| compound | symmetry | case | theory | remark | result |
|---|---|---|---|---|---|
| molybdenum disilicide | No. 139 | random distribution of molybdenum vacancies, c = 12.2/100 per lattice site, or 37% relative to Mo sites only | PBEsol | many defects may have changed form on relaxing | closest Mo···Mo contact 3.02 Å; d$_{min}$(Mo–Si) 2.45 Å; closest Si···Si contact 2.33 Å |
| O-site N dopant in a-Ga$_{2}$O$_{3}$ | - | - | DD-PBE0 | a learned potential made the glass; not checked against measurements, and a related check on crystals missed; a single hole may be bound too weakly | standard deviation over sites of the effective correlation energy U 0.61 eV |
| monoclinic (P21/c) ZrO2 with Sc on 6.25% of the cation sites, compensating vacancies on 1.56% of the O sites and uncompensated vacancies on 1.56% of the O sites | - | stress-free, one quasi-random Zr30Sc2O62 cell | r²SCAN+rVV10 | - | monoclinic β angle 99.1 deg; cell volume normalized per cation site 34.95 Å^3 |
| P substituting for Ni at the Σ9 (221)[1-10] symmetric tilt grain boundary in CsCl-type NiAl | - | 1.35 solute atoms per nm² | r²SCAN | a lower structure may exist | minimum P–Ni separation 2.20 Å; minimum P–Al separation 2.49 Å; Bader-analysis charge state of the phosphorus solute (negative = electrons gained) -1.55 e; normal expansion relative to the clean grain boundary 0.05 Å |
| gas-phase reaction cod → cyclo[CCH2CH2CHCHCH2CH2CH] + H | - | cod: 1,5-cyclooctadiene | optB88-vdW//PBE0-D3(BJ) | not checked against measurements | enthalpy change for the reaction at 298 K 422.7 kJ/mol |
| hydrogenated amorphous silicon carbonitride (SiCN:H) with 39% H (modelled as Si36N22C28H54) | - | reaction Si-N + H2 → Si-H + H-N of one molecule with one Si-N bond, lowest found in a search over such bonds | r²SCAN on r²SCAN+rVV10 geometries | the same calculation in r2SCAN+rVV10 missed its lab check on reaction energies; the glass is a bond-switching model | energy of reaction from the separated gas molecule and glass, negative when energetically favored -0.72 eV |
| H adsorbed on clean Ir(111), coverage 5.2 nm⁻² | - | reaction H(g) → H(surface), in-plane supercell area: 0.76 nm2 | r²SCAN+rVV10 | this method missed its lab check | mean differential reaction energy over the range from zero to this coverage -2.94 eV |
| sphalerite-type Al$_{0.75}$Sc$_{0.25}$N with B occupying 8.33% of the cation sublattice | - | zero stress, one Al$_{32}$Sc$_{12}$B$_{4}$N$_{48}$ special quasirandom structure (SQS) | HSE06 on r²SCAN+rVV10 geometries | not checked against measurements | relative energy (wurtzite phase = 0) 99.9 meV per formula unit |
| 4H-SiC | P63mc | interstitial Ti, net spin 1 μB at charge +3 and 2 μB at charge +2 | r²SCAN | such values missed their lab check | reorganisation energy λ for q = +3, starting at the q = +2 equilibrium geometry 0.33 eV; S$_{HR}$ in charge state +3, from the geometry of charge state +2 5.9; effective phonon energy at charge +3, +3/+2 configuration coordinate 47 meV; reorganisation energy λ for q = +2, starting at the q = +3 equilibrium geometry 0.39 eV; S$_{HR}$ in charge state +2, from the geometry of charge state +3 6.4; effective phonon energy at charge +2, +3/+2 configuration coordinate 52 meV |
| bulk rock-salt TaN | - | stress-free | r²SCAN+rVV10 | not checked against measurements | lattice constant a 4.387 Å |
| gas-phase reaction SeH(OMe) → Se + MeOH | - | - | PBE0-D3(BJ) | not checked against measurements | ΔH(298 K) of reaction 97.2 kJ/mol; entropy of reaction, ΔS$_{rxn}$ (T = 298 K, P = 1 bar) 116 J/(mol K) |
| OH-covered amorphous SiO$_{2}$ (4.1 nm⁻²) | - | etch step (*O)3Si(OH) + SF4(g) → (*O)3SiF + SF3(OH)(g) (SF4 replacing OH), Si site, starting Si-O bonds (Å): 1.59, 1.61, 1.64, 1.65, cell 1.45 nm² | ωB97M-V//r²SCAN+rVV10 | not checked against measurements; a better way to the gas may need less; one patch of a glass that a learned potential made; one site of one small amorphous model; the surface is metastable, as it has a lower form | desorption energy of the product molecule 0.22 eV |